Simulation summary

Task: estimate the r2SCAN result for CdHg4Se3Te2 in Imm2 (biaxial ε_∥ = +0.8%, (001) plane).
Answer: atomic volume 31.9 A^3/atom

Q: What does LDA give for Ta2Nb2Pt in Cm?
A: The atomic volume is 16.7 A^3/atom.

Q: What does MS0 give for Al4P2BiSb in P-4m2?
A: The formation enthalpy is -0.36 eV/atom.

Task: estimate the WC result for In2CuAg in Pm.
Answer: density of states within about 0.2 eV of the Fermi energy 0.340 states/eV per atom

Q: What does SevenNet-l3i5 (machine-learned potential) give for SnGeC2 in Cmmm?
A: The atomic volume is 14.6 A^3/atom.

Task: estimate the r2SCAN result for BeAu2Br4 in I-42m.
Answer: computed smallest direct gap 1.394 eV

Q: What does Stillinger-Weber (force field) give for Cd3ZnSe3Te in P3m1 (remark: without LO-TO splitting)?
A: The highest optical phonon frequency at Γ is 298 cm^-1.

Q: What does LDA give for AuSnSb2 in Cmmm?
A: The formation enthalpy is -0.06 eV/atom.

Task: estimate the r2SCAN result for SrGaAs in P3m1 (remark: without LO-TO splitting).
Answer: highest optical phonon frequency at Γ 203 cm^-1

Task: estimate the PBEsol result for Y2Sc3In2N7 in R3m (-4.5% biaxial strain in (0001), no Poisson relaxation).
Answer: lowest Γ-point phonon frequency excluding acoustic modes (imaginary reported as negative) 72.01 cm^-1

Q: What does PBEsol give for LiNO2 in Imm2?
A: The computed band gap is 2.05 eV.

Q: What does r²SCAN+D4 give for KIF6 in R-3?
A: The atomic volume is 15.3 A^3/atom.

Q: What does HSE06 give for Sc2SeP in R-3m?
A: The density of states within about 0.2 eV of the Fermi energy is 0.315 states/eV per atom, the mean magnitude of the group velocity on the Fermi surface is 6.732 10⁵ m/s, the shear modulus (VRH average) is 66.43 GPa, the aggregate Young's modulus Y (VRH) is 161.8 GPa, the C11 is 182.4 GPa and the C12 is 47.06 GPa.

Task: estimate the r2SCAN result for CsCuPo in P4/nmm.
Answer: unit-cell edge length a 4.937 angstrom, unit-cell parameter c 8.539 angstrom, density ρ 6.470 g cm⁻³, mean nearest-neighbor separation 3.136 angstrom and average distance between Cu and its 4 nearest neighbours 2.827 angstrom

Task: estimate the MACE-MPA-0 (machine-learned potential) result for HgMn3STe3 in C2.
Answer: formation enthalpy -0.19 eV/atom

Task: estimate the r²SCAN+rVV10 result for SnC2N2Se2 in P-1 (same cell size and shape as SnC2N2S2).
Answer: computed band gap 2.29 eV

Q: What does PBEsol give for Au3NbSe2Te2 in Cmm2?
A: The bulk modulus is 34 GPa.

Task: estimate the PBEsol result for Hf2WPd in P4/mmm.
Answer: Debye temperature Θ_D from the average sound velocity 265.1 K

Q: What does HISS give for In3AlP3As in Cm?
A: The computed smallest direct gap is 2.042 eV.

Q: What does r2SCAN give for RhZr2 in I4/mcm (remark: without LO-TO splitting)?
A: The highest optical phonon frequency at Γ is 202 cm^-1.

Q: What does HSE06 give for BaCaMg2In2 in P-3m1?
A: The computed band gap is 0.00 eV.

Task: estimate the PET-MAD-S 1.6 (machine-learned potential) result for In4GaAs4Sb in R3m.
Answer: bulk modulus 54 GPa

Task: estimate the optB88-vdW result for SrAg2Al3 in P6/mmm.
Answer: formation enthalpy -0.31 eV/atom

Task: estimate the r2SCAN result for CaAg2S2 in I4/mmm.
Answer: atomic volume 20.4 A^3/atom